DFT results

orthorhombic Ta₂NbN₃ (Amm2, orthorhombic), O_N defect (next to 2 Nb and 4 Ta), 1 out of 15 by r2SCAN -> unit cell dimension a 2.890 Å, b 2.944 Å, lattice constant c 15.30 Å, doped-site bond distance d_avg, averaged over the 6 nearest neighbours 2.257 Å, lattice volume change on a per-atom basis 0.131 %
trigonal HfZrCN (P3m1, trigonal) by PBEsol -> unit cell dimension a 3.187 Å, lattice constant c 5.481 Å, mass per unit volume 10.19 g/cm3, average nearest-neighbor distance 2.283 Å, average bond length from Zr to its 6 closest atoms 2.306 Å
monoclinic SnGeSiN₄ (P2₁/m, monoclinic), Ce_Sn defect, 1 out of 4 by r2SCAN -> unit cell dimension a 8.189 Å, b 3.116 Å, lattice constant c 8.213 Å, doped-site bond distance d_avg, averaged over the 4 nearest neighbours 2.172 Å, lattice volume change on a per-atom basis 2.271 %
rhombohedral CdHgSeTe (R3m, rhombohedral), Al_Cd defect, 1 out of 7 by PBEsol -> unit cell dimension a 4.466 Å, lattice constant c 21.78 Å, doped-site bond distance d_avg, averaged over the 4 nearest neighbours 2.583 Å, lattice volume change on a per-atom basis -0.503 %
Ge3Si3N8 (Pm), In substituting for Ge (site 2 of 3), 1 in 6 by r2SCAN -> unit cell dimension a 7.796 Å, b 3.022 Å, lattice constant c 7.946 Å, doped-site bond distance d_avg, averaged over the 4 nearest neighbours 2.020 Å, lattice volume change on a per-atom basis 3.404 %
rhombohedral Ti₂CN (R-3m, rhombohedral) by PBEsol -> unit cell dimension a 3.004 Å, lattice constant c 14.74 Å, mass per unit volume 5.266 g/cm3, average nearest-neighbor distance 2.123 Å, smallest interatomic separation 2.122 Å
monoclinic In₂GaAl₃N₆ (Cm, monoclinic), Zn_In defect (site 1 of 2), 1 out of 6 by PBEsol -> unit cell dimension a 11.98 Å, b 3.209 Å, lattice constant c 7.714 Å, doped-site bond distance d_avg, averaged over the 4 nearest neighbours 2.033 Å, lattice volume change on a per-atom basis -1.473 %
monoclinic SnSi₃CGe₃ (Cm, monoclinic), Nb_Sn defect, 1 out of 4 by PBE -> unit cell dimension a 7.756 Å, b 7.539 Å, lattice constant c 6.599 Å, average distance from the dopant site to its nearest neighbor 2.158 Å, lattice volume change on a per-atom basis -1.015 %
trigonal Hf₆NiSb₂ (P31m, trigonal), Cd_Sb defect, 1 out of 6 by PBE -> unit cell dimension a 7.782 Å, lattice constant c 3.569 Å, doped-site bond distance d_avg, averaged over the 9 nearest neighbours 3.006 Å, lattice volume change on a per-atom basis 0.042 %
WS₂ (tungsten disulphide), Cl_S defect in a sheet, at an equibiaxial in-plane strain of -2%, 1 of every 24 replaced by PBE -> unit cell dimension a 3.123 Å, distance between the outermost atomic planes 3.325 Å, doped-site bond distance d_avg, averaged over the 3 nearest neighbours 2.519 Å, relative change in area per atom 0.000 %
SnSiGe2 (R3m), Bi substituting for Sn, under +3% of biaxial strain in the (0001) plane ({111} on the underlying cubic axes), 1 in 7 by PBE -> unit cell dimension a 4.298 Å, lattice constant c 20.36 Å, doped-site bond distance d_avg, averaged over the 4 nearest neighbours 2.780 Å, lattice volume change on a per-atom basis 0.217 %
body-centered cubic molybdenum, Pb_Mo defect, Pb doping level: 1.85% by PBE -> unit cell dimension a 3.170 Å, doped-site bond distance d_avg, averaged over the 8 nearest neighbours 2.836 Å, lattice volume change on a per-atom basis 0.786 %
monoclinic RuCoGeSi (P2₁, monoclinic) by PBEsol -> unit cell dimension a 4.620 Å, b 4.678 Å, lattice constant c 4.647 Å, mass per unit volume 8.624 g/cm3, average nearest-neighbor distance 2.343 Å, lattice angle β of the conventional cell 91.00 degrees
tetragonal WMoGe₂Si₂ (P4mm, tetragonal), Ga_Ge defect (next to 1 Mo, 5 Si and 4 W), Ga doping level: 12.5% by PBEsol -> unit cell dimension a 3.247 Å, lattice constant c 8.043 Å, doped-site bond distance d_avg, averaged over the 10 nearest neighbours 2.668 Å, lattice volume change on a per-atom basis 0.100 %
PtPdSi2 (Pmn21) by PBEsol -> unit cell dimension a 3.556 Å, b 5.544 Å, lattice constant c 5.965 Å, mass per unit volume 10.10 g/cm3, average nearest-neighbor distance 2.422 Å, smallest interatomic separation 2.413 Å
rhombohedral MoSn₃S₈ (R-3m, rhombohedral), Br_S defect (next to 3 Sn), Br doping level: 12.5% by PBE -> unit cell dimension a 7.721 Å, lattice constant c 17.64 Å, doped-site bond distance d_avg, averaged over the 3 nearest neighbours 2.967 Å, lattice volume change on a per-atom basis 5.231 %
monoclinic VSn₄S₁₀ (C2/m, monoclinic) by PBE+D3(BJ) -> unit cell dimension a 21.98 Å, b 3.593 Å, lattice constant c 8.554 Å, mass per unit volume 4.349 g/cm3, lattice angle β of the conventional cell 106.9 degrees, average spacing between adjacent layers 5.705 Å
CoNiGeSi (Pmc21) by PBE -> unit cell dimension a 3.264 Å, b 5.907 Å, lattice constant c 5.286 Å, mass per unit volume 7.115 g/cm3, average nearest-neighbor distance 2.308 Å, smallest interatomic separation 2.293 Å
orthorhombic Ti₂WMoSi₄ (Pmm2, orthorhombic), with +1.5% equibiaxial strain parallel to (001) in the ordered crystal's frame by PBEsol -> unit cell dimension a 3.095 Å, b 8.126 Å, lattice constant c 4.619 Å
monoclinic Hf₂ZrTiSi₄ (Pm, monoclinic) by PBE -> unit cell dimension a 5.219 Å, b 3.754 Å, lattice constant c 6.858 Å
trigonal Ga₂AlP₂As (P3m1, trigonal), S_P defect (next to 1 Al and 3 Ga), 1 out of 8 by r2SCAN -> unit cell dimension a 3.934 Å, lattice constant c 9.522 Å, doped-site bond distance d_avg, averaged over the 4 nearest neighbours 2.467 Å, lattice volume change on a per-atom basis 0.794 %
wolframite-type ScTaO4 (P2/c) by r2SCAN -> unit cell dimension a 4.807 Å, b 5.690 Å, lattice constant c 5.111 Å, mass per unit volume 6.891 g/cm3, average nearest-neighbor distance 1.952 Å, lattice angle β of the conventional cell 91.42 degrees
beta-gallium monosulfide, Cd_Ga defect, Cd doping level: 25% by PBE+D3(BJ) -> unit cell dimension a 3.690 Å, lattice constant c 15.22 Å
monoclinic RuIrCo₃ (Cm, monoclinic) by PBEsol -> unit cell dimension a 8.354 Å, b 2.581 Å, lattice constant c 6.210 Å, lattice angle β of the conventional cell 119.8 degrees